CsMnO₆At in P312, Liᵢ×, 27-atom simulation cell; DFT-HSE06; theoretical HOMO-LUMO gap 0.000 eV; net spin magnetic moment per cell 8 Bohr magnetons; largest local spin magnetic moment μ_spin 2.877 Bohr magnetons
β-BiTaO₄, Ir_Ta (site 1 of 2), 1 of 4 replaced; HSE12; theoretical HOMO-LUMO gap 2.056 eV; net spin magnetic moment per cell 2 Bohr magnetons; largest local spin magnetic moment μ_spin 0.868 Bohr magnetons
In3Ga2Al3P8 in Pm, neutral P-on-Ga antisite (site 1 of 2), 32-atom cell; TASK; theoretical HOMO-LUMO gap 0.000 eV
MgCu₂SiS₄ in Pmn2₁, Cr_Si, 1 of 4 replaced; DFT-HSE06; theoretical HOMO-LUMO gap 1.285 eV; net spin magnetic moment per cell 2 Bohr magnetons; largest local spin magnetic moment μ_spin 2.502 Bohr magnetons
BaCrS2 in P4/nmm, Cs substituting for Ba, 1 in 8; r2SCAN+rVV10 (remark: doubtful: the moment doesn't fit the electron count, so bands are partly filled on this k-mesh); theoretical HOMO-LUMO gap 0.000 eV
orthorhombic SiSe₂, Pd_Si, 1 of 16 replaced; GW (G0W0@r2SCAN); theoretical HOMO-LUMO gap 1.852 eV
Hg₂Zn₃Se₄Te in R3m; DFT-PBEsol; theoretical HOMO-LUMO gap 0.000 eV
TaAs in I4₁md, Ti_Ta, 1 of 18 replaced; DFT-PBEsol; theoretical HOMO-LUMO gap 0.000 eV
In₂GaAs₂Sb in I4̄m2, Pb_In, 1 of 10 replaced; MS-PBEl; theoretical HOMO-LUMO gap 0.000 eV
SnPtSe4 in P-3m1, Al substituting for Pt, 12.5% Al; DFT (LDA); theoretical HOMO-LUMO gap 0.000 eV
SrGa2B2O7 in Cmcm, N substituting for O (site 4 of 4), 3.57% N; DFT-PBEsol; theoretical HOMO-LUMO gap 0.472 eV
CrRuFeGe in R3m, Cr_Fe×, 32-atom simulation cell; DFT-r2SCAN (remark: doubtful: the moment doesn't fit the electron count, so bands are partly filled on this k-mesh); theoretical HOMO-LUMO gap 0.000 eV
ReOF2, Bi substituting for Re in a sheet, 1 in 8; DFT-HSE06; theoretical HOMO-LUMO gap 0.887 eV
SrCuW₂O₈ in P1̄, Ba_Sr, 1 of 4 replaced; DFT-HSE06; theoretical HOMO-LUMO gap 3.118 eV; net spin magnetic moment per cell 4 Bohr magnetons; largest local spin magnetic moment μ_spin 0.767 Bohr magnetons
Ga₆AlAs₆Sb in R3m, Ga_As× (site 1 of 6), 42-atom simulation cell; OFR2; theoretical HOMO-LUMO gap 0.000 eV
MgCr₃VS₈ in R3m, Pb_Cr, 1 of 6 replaced; HSEsol; theoretical HOMO-LUMO gap 0.172 eV; net spin magnetic moment per cell 16 Bohr magnetons; largest local spin magnetic moment μ_spin 3.053 Bohr magnetons